Simulation summary

Cd3SeTe2 in P63mc by PET-OMAD-S+D3(BJ) (machine-learned potential) -> energy relative to the P3m1 order with 33% unlike pairs 0.133 meV/atom
MgO2Zn in P3m1, ordering with P3m1 symmetry, 17% of pairs unlike by r2SCAN+D3(BJ) (remark: doubtful: it includes the strain energy of another functional's geometry) -> energy relative to the P3m1 order with 33% unlike pairs 1.780 meV/atom
Cd2SSe in P3m1, ordering with P3m1 symmetry, 17% of pairs unlike by DFT-HSE06 (remark: doubtful: it includes the strain energy of another functional's geometry) -> energy relative to the P3m1 order with 33% unlike pairs -0.457 meV/atom
AlGa2N3 in P3m1, ordering with P3m1 symmetry, 17% of pairs unlike by DFT-PBEsol -> energy relative to the P3m1 order with 33% unlike pairs -1.011 meV/atom
CuPt-ordered Ga2PAs in R3m by GFN1-xTB (tight binding) -> energy relative to the P3m1 order with 33% unlike pairs -3.746 meV/atom
BiNaSeTe in P3m1, ordering with P3m1 symmetry, 50% of pairs unlike by DFT (LDA) (remark: doubtful: it includes the strain energy of another functional's geometry) -> energy relative to the P3m1 order with 33% unlike pairs 10.93 meV/atom
Al2GaN3 in P3m1, ordering with P3m1 symmetry, 17% of pairs unlike by PBE+D3(BJ) (remark: doubtful: it includes the strain energy of another functional's geometry) -> energy relative to the P3m1 order with 33% unlike pairs -0.012 meV/atom
HgTe2Zn in R3m by DFT-PBE -> energy relative to the P3m1 order with 33% unlike pairs -0.010 meV/atom
AlAs2Ga in P3m1, ordering with P3m1 symmetry, 17% of pairs unlike by GFN1-xTB (tight binding) -> energy relative to the P3m1 order with 33% unlike pairs 8.280 meV/atom
MgO3Zn2 in P63mc by LAK (remark: doubtful: it includes the strain energy of another functional's geometry) -> energy relative to the P3m1 order with 33% unlike pairs -0.333 meV/atom
Ge2SiSn in P3m1, ordering with P3m1 symmetry, 17% of pairs unlike by DFT (LDA) (remark: doubtful: it includes the strain energy of another functional's geometry) -> energy relative to the P3m1 order with 33% unlike pairs 0.134 meV/atom
AlGaInP3 in P3m1, ordering with P3m1 symmetry, 0% of pairs unlike by GFN1-xTB (tight binding) -> energy relative to the P3m1 order with 33% unlike pairs 22.58 meV/atom